{"formula": "Zn2Mg2S3Se", "sg": "Cm", "case": "2/2 superlattice", "xc": "r²SCAN", "mean distance from Zn to its 4 nearest neighbours [Å]": 2.389, "mean distance from Mg to its 4 nearest neighbours [Å]": 2.456}
{"formula": "ZnMgSSe", "sg": "Pm", "case": "1/1 superlattice", "xc": "PBE", "mean distance from Zn to its 4 nearest neighbours [Å]": 2.449, "mean distance from Mg to its 4 nearest neighbours [Å]": 2.502}